Calculated properties

DFT-r2SCAN gives Ge on Pb's site in PbZrO3 (Pbam) (on the 4g site with 4 O neighbours at a mean 2.50 Å) a Bader charge of the Ge atom (defect charge +2) of 2.37 e, a Bader charge of the Ge atom (defect charge 0) of 1.30 e and a Bader charge of the Ge atom (defect charge -2) of 0.45 e.
RPBE on rescaled rev-vdW-DF2 geometries predicts that outward diffusion of O at the Al/Ru-terminated RuAl(110) surface (1.3 O atoms/nm², from its most stable site up to 2.15 Å deep to that on the surface) (remark: not checked against measurements) has an overall barrier (without zero-point energy) of 0.00 eV.
transition-state theory on PBEsol with r²SCAN+rVV10's prefactor predicts that one adsorbed Sb atom on the bare (10-10) surface of AlN (remark: the same calculation in r2SCAN+rVV10 missed its lab check on barriers) has a rate per path of hopping in the easiest direction (25 °C) of 4000 s⁻¹, a rate per path of hopping in the easiest direction (100 °C) of 230000 s⁻¹, a rate per path of hopping in the easiest direction (250 °C) of 2.3e+07 s⁻¹ and a rate per path of hopping in the easiest direction (400 °C) of 3e+08 s⁻¹.
DFT-r2SCAN predicts that an O atom (bonded to 2 Ga and 1 Zn; 2.68 Å from the defect) at an O vacancy with two H 3.4 and 5.8 Å away (charge +2; as one H on metal and a hydroxyl; the missing O was bonded to 2 Ga and 1 Zn; the metals nearest to the vacant site are Ga at 1.7 Å, Ga at 2.0 Å, Zn at 2.2 Å, Ga at 3.3 Å and Zn at 3.4 Å) in amorphous Ga-Zn oxide (Ga:Zn = 2:1) (remark: such values missed their lab check; a learned potential made the glass; includes a lasting rearrangement of the glass) has a quadrupole coupling C_Q of ¹⁷O of -4.92 MHz and a field-gradient asymmetry η of 0.84.
RPBE//rev-vdW-DF2 gives the reaction Mo(PhMe)2(g) + chd(g) → Mo(s) + cyclo[CH2CH2CH2CH2CHCH](g) + 7/3 C6H6(g) (chd: 1,3-cyclohexadiene) (remark: this method missed its lab check, putting depositions too far uphill) an electronic reaction energy of -2.12 eV, a reaction free energy with each gas at 1 bar (200 °C) of -2.97 eV, a reaction free energy with each gas at 1 bar (300 °C) of -3.14 eV and a reaction free energy with each gas at 1 bar (400 °C) of -3.31 eV.
r²SCAN ΔSCF on r²SCAN+rVV10 geometries gives an N atom (in C6H20N4Ta; bonded to 2 C and Ta; accepting an H bond from O) of the adsorbed product of the step O-Ta(NMe2)4* + NH3 → O-Ta(NH2)(NMe2)3* + HNMe2 (earlier: Ta(NMe2)5 binds at O-H and loses NMe2 as HNMe2) on α-cristobalite SiO2(101) with 4.9 single silanols per nm² (coverage 0.61 per nm²) (remark: not checked against measurements; the product may have lower forms) a core-level N 1s binding-energy shift (relative to N bonded to 2 C and Ta in gaseous Ta(NMe2)5, a mean over 5 such atoms) of 1.28 eV, an initial-state part of the N 1s shift (relative to N bonded to 2 C and Ta in gaseous Ta(NMe2)5, a mean over 5 such atoms) of 1.82 eV and a final-state (screening) part of the N 1s shift (relative to N bonded to 2 C and Ta in gaseous Ta(NMe2)5, a mean over 5 such atoms) of -0.54 eV.
DFT-r2SCAN predicts that B on C's site next to B on Si's site in 3C-SiC (F-43m) (3C polytype, charge +1, C3v symmetry, atom: the defect's B nearest to C, with 3 C as neighbours) (remark: a nearby empty level may soften the modes too much; may depend on the cell's size and k-points) has a single-atom (Einstein) wavenumber (stiffest axis, with all other atoms held) of 726 cm-1, a single-atom (Einstein) wavenumber (middle axis, with all other atoms held) of 713 cm-1 and a single-atom (Einstein) wavenumber (softest axis, with all other atoms held) of 580 cm-1.
TASK predicts that the O-for-C substitution in the near-interface region of SiO2 on polar-oriented 4H-SiC (depth 6.2 Å in 4H-SiC from interface 2, C-face (000-1) 4H-SiC/SiO2, 4-fold Si-coordinated site) (remark: one site in one model; shallow levels aren't counted) has a stable charge with the Fermi level at the VBM of 4H-SiC of 2 e and a stable charge with the Fermi level at the CBM of 4H-SiC of 0.00 e.
HSE06-D3(BJ)//r²SCAN+rVV10 predicts that the reaction Si4H10(g) → Si2H5* + Si2H5* (dissociative adsorption; Si2H5 goes to the Si rest atom and Si2H5 to the Si adatom) at an adatom and the nearest rest atom (bare Si and bare Si) on clean silicon (111) surface with a 2×2 array of adatoms (lateral cell area of 1.54 nm²) (remark: not checked against measurements) has an adsorption energy before reaction (negative if bound) of -0.83 eV and a reaction energy (from the separated reactants to the product) of -2.80 eV.
BEEF-vdW on rev-vdW-DF2 geometries predicts that an ordered monolayer of the thiol C10H5F17S (R-SH → RS* + ½ H2, R = 1H,1H,2H,2H-perfluorodecyl) on bare Ir(111) (2.24 molecules per nm², 1 per cell) (remark: not checked against measurements; a thicker slab probably binds a little more strongly) has a reaction energy per molecule (from the uncoated surface and the gas, negative if favourable) of -2.11 eV.
harmonic transition-state theory on RPBE//rev-vdW-DF2 gives the reaction Mo(N(CH3)2)4* → Mo(CH3NCH2)(N(CH3)2)3* + H* on Si-terminated tetragonal MoSi2(112) precovered with 4.8 I per nm² (lateral cell area: 1.65 nm²) (remark: includes a transfer of charge that depends on the cell, and is probably overstated; the layer rearranges into a higher form than its reference, and a lower one may exist; may be too fast, as any rise to the separated fragments isn't counted) a log10 of the forward rate constant in s⁻¹ (200 °C) of -9.9, a log10 of the forward rate constant in s⁻¹ (300 °C) of -6.0 and a log10 of the forward rate constant in s⁻¹ (400 °C) of -3.2.
DFT-r2SCAN predicts that an Ag-on-Sn substitution in rutile tin dioxide (P42/mnm, No. 136) (total magnetic moment 0 μB for q = +1 and 1 μB for q = 0) (remark: such barriers missed their lab check, and real ones can be far lower) has a Marcus capture barrier (electron capture at charge +1) of 0.22 eV, a classical capture barrier from the configuration-coordinate curves (hole capture at charge 0) of 0.05 eV and a Marcus capture barrier (hole capture at charge 0) of 0.06 eV.
DFT-HSE06 predicts that a Hg-on-Mg substitution in rock-salt magnesium oxide (charge +1, spin 1/2, about D4h symmetry, nucleus: Mg with 6 O at 2.06 to 2.14 Å, 3.03 Å from the atom with the most spin, mean of 4 alike) (remark: the isotropic part lacks core polarization) has a principal ²⁵Mg hyperfine value (smallest in size) of 0.91 MHz, a principal ²⁵Mg hyperfine value (middle in size) of 0.99 MHz and a principal ²⁵Mg hyperfine value (largest in size) of 1.17 MHz.
LAK on r²SCAN geometries gives an O atom (bonded to 2 In and 1 Ga at 1.81 to 2.12 Å) in amorphous In-Ga-O with In:Ga = 2:1 (defect-free, melt-quenched sample 3) (remark: such values missed their lab check; a learned potential made the glass) a quadrupole coupling C_Q of ¹⁷O of 4.92 MHz.
DD-PBE0 on HSE06 geometries gives F on N's site next to P on N's site in wurtzite GaN (P63mc) (charge +1, spin 1/2, about C1 symmetry, nucleus: N with 4 Ga at 1.92 to 1.96 Å, 3.43 Å from the atom with the most spin, mean of 2 alike) (remark: this charge is never the stable one; the sign means little, as η is near 1) a quadrupole coupling eQVzz/h of ¹⁴N of 0.32 MHz.
DFT-r2SCAN gives a N-on-O substitution in baddeleyite-type hafnia (threefold O site, defect charge +4, 1 unpaired e⁻, N moved off the site, effectively an interstitial beside the vacated site) a displacement of N from the lattice site of 1.05 Å.
PBEsol on r²SCAN geometries predicts that dissolved Rh in TaSi2 (P6222) (rich limits set by the pure elements or spontaneous vacancies, ignoring other compounds) (remark: the same calculation in r2SCAN missed its lab check; this route is in doubt) has an equilibrium activation energy of diffusion by Ta vacancies, from its most stable site (Ta-rich) of 9.52 eV and an equilibrium activation energy of diffusion by Ta vacancies, from its most stable site (Si-rich) of 6.81 eV.
ωB97M-V with measured sublimation enthalpies and rev-vdW-DF2's formation energy of the solid predicts that the reaction Ni(Me-amd)2(g) + [Al(CH3)2Cl]2(g) → NiAl(s) + Al(Me-amd)Cl2(g) + CH3NC(CH3)NCH2(g) + 1/2 H2(g) + 4 CH3(g) (Me-amd: N,N'-dimethylacetamidinate) (remark: this method missed its lab check) has a reaction enthalpy at 298 K of 5.64 eV.
DFT-PBEsol gives the band of the Ga-O stretch of OH bonded to Ga (the lower in wavenumber of 2 such; one mode per cell) at the reacting site after the step O-H* + AlMe3 → O-AlMe2* + CH4 on a-InGaZnO4 terminated by OH at an areal density of 6.9 nm⁻² (A_cell = 1.2 nm²) (remark: not checked against measurements; one small patch, and a learned potential made the glass; the product may have lower forms; rough, from few k-points) an infrared intensity (per cell, summed over both in-plane directions) of 140 km/mol.
DD-PBE0 on HSE06 geometries gives Mg on In's site next to Mo on In's site in bixbyite In2O3 (Ia-3) (charge +1, spin 1/2, on the In site with 6 O at a mean 2.18 Å and the In site with 6 O at a mean 2.19 Å, about C1 symmetry, nucleus: O with 1 Mo at 1.97 Å and 3 In at 2.27 to 2.36 Å, 1.97 Å from the atom with the most spin) an isotropic ¹⁷O hyperfine coupling a of -3.06 MHz, an axial ¹⁷O hyperfine coupling b (A∥ = a + 2b) of -6.68 MHz, a quadrupole coupling eQVzz/h of ¹⁷O of 2.30 MHz and a net spin on the atom (in its Voronoi cell) of 0.043 electrons.
r²SCAN on HSE06 geometries predicts that Cu on Ge's site in diamond-cubic Ge (Fd-3m) (at the measured lattice, charge -1, spin 1, about C3v symmetry, nucleus: Ge with 4 Ge at 2.45 to 2.46 Å, 6.15 Å from the atom with the most spin, mean of 6 alike) (remark: the ground state is unsure; probably depends on the cell's size; sensitive to the k-mesh) has a net spin on the atom (in its Voronoi cell) of 0.033 electrons.
r²SCAN on HSE06 geometries predicts that a Fe-on-Ga substitution paired with a Zn-on-Ga substitution in monoclinic gallium(III) oxide (charge +1, spin 3/2, on the Ga site with 4 O at a mean 1.84 Å and the Ga site with 6 O at a mean 2.00 Å, about C1 symmetry, nucleus: O with 1 Fe at 1.86 Å and 2 Ga at 1.89 Å, 1.86 Å from the atom with the most spin) (remark: the ground state is unsure) has a quadrupole coupling eQVzz/h of ¹⁷O of 6.64 MHz and a net spin on the atom (in its Voronoi cell) of 0.066 electrons.
r²SCAN+rVV10 gives zinc blende AlN with Ca on 4.17% of the cation sites and Ge on 4.17% of the cation sites (stress-free, one quasi-random Al44Ca2Ge2N48 cell) an effective coordination number of Al of 4.0, a mean bond length of Al of 1.894 Å, an effective coordination number of Ge of 4.0, a mean bond length of Ge of 1.880 Å, an effective coordination number of Ca of 4.0 and a mean bond length of Ca of 2.203 Å.
DFT-r2SCAN gives a freestanding 1.17 nm thick membrane with (10-10) surface orientation, made of ruthenium (Ru) (P63/mmc, No. 194) (10-layer slab, Ru-terminated on both sides with an as-cut outer interlayer spacing of 0.78 Å, ordered H adlayer on the top surface at 8.7 atoms/nm²) (remark: magnetic here, unlike the bulk, perhaps spuriously; functionals differ widely on its moments) a density of states at the Fermi level (per atom of the conductor) of 0.891 states/(eV atom).
LAK on r²SCAN geometries predicts that an O atom (bonded to 2 In, 1 Ga and 1 Zn; 3.61 Å from the defect) at interstitial H (charge +1; as a hydroxyl; nearest metals In at 2.6 Å, Zn at 2.7 Å, In at 2.7 Å, Ga at 2.7 Å and In at 3.0 Å) in amorphous In-Ga-Zn oxide (In:Ga:Zn = 2:1:2) (remark: such values missed their lab check; a learned potential made the glass) has a quadrupole coupling C_Q of ¹⁷O of -3.14 MHz.
harmonic transition-state theory on RPBE//rev-vdW-DF2 gives the reaction MoO2(HBr)(NH2)Br* → MoO2(NH2)Br* + HBr* on Mo/N-terminated β-Mo2N(001) (remark: the program warned about an electronic state; no saddle was found on the path) a log10 of the forward rate constant in s⁻¹ (200 °C) of 13.0, a log10 of the forward rate constant in s⁻¹ (300 °C) of 13.1, a log10 of the forward rate constant in s⁻¹ (400 °C) of 13.1 and a log10 of the backward rate constant in s⁻¹ (300 °C, per site at unit coverages) of 13.0.
rev-vdW-DF2 predicts that the surface step Rh(acac)3* → Rh(acac)2* + acac* on a slab of Rh(211) carrying 5.6 preadsorbed NH per nm² (1.78 nm² cell, acac: acetylacetonate) (remark: this method missed its lab check on clean surfaces' barriers; any barrier to entering the layer is left out; DFT didn't follow the whole path) has an energy of the transition state relative to the gas-phase reactant of 0.00 eV.
LAK on r²SCAN geometries gives an O atom (bonded to 1 In and 2 Ga; 3.77 Å from the defect) at an O vacancy (charge 0; the missing O was bonded to 1 In and 2 Ga; nearest metals In at 1.4 Å, Ga at 1.5 Å, Ga at 2.5 Å, In at 3.4 Å and Ga at 3.6 Å) in amorphous In-Ga-O with In:Ga = 1:5 (remark: such values missed their lab check; a learned potential made the glass) a quadrupole coupling C_Q of ¹⁷O of 4.10 MHz.
BEEF-vdW on rev-vdW-DF2 geometries gives an ordered monolayer of the thiol C12H26S (R-SH → RS* + ½ H2, R = dodecyl) on bare (001) face of tetragonal W2N adopting the β-Mo2N structure (Γ = 3.64 molecules nm⁻², 2/cell) (remark: this kind of calculation missed its lab check; such changes were mostly too negative) a change in work function on coating of -0.78 eV.
TASK on r²SCAN geometries predicts that InAlP2 (P-4m2) with Zn on 6.25% of the Al sites (6.8×10²⁰ cm⁻³) (ordered alloy, periodic array of neutral dopants, at the undoped r2SCAN lattice, no spin-orbit coupling) (remark: the same calculation in HSE06 missed its lab check) has an optical effective mass of the holes of 0.669 m_e and a unscreened plasma energy of 1.18 eV.
optB86b-vdW on r²SCAN geometries gives Zn migration by the vacancy mechanism in Mo3Al (Pm-3n) (on Mo's site, paired with a vacancy of Mo) (remark: not checked against measurements) a solute-vacancy binding energy (positive if they attract) of 0.88 eV.
harmonic transition-state theory on rev-vdW-DF2 predicts that CH3C(O)CHC(CH2)O* ⟶ CH3C(O)CHCCH2* + O* on a 15.3 nm⁻² Si-precovered, Si-terminated IrSi(011) surface (b < a < c) (lateral cell area: 1.57 nm²) (remark: this method missed its lab check on clean surfaces' barriers; the surface itself rearranges; the barrier may be too high, as the path starts above the reactants' lowest state; the layer is metastable) has a log10 of the backward rate constant in s⁻¹ (300 °C, per site at unit coverages) of -4.6.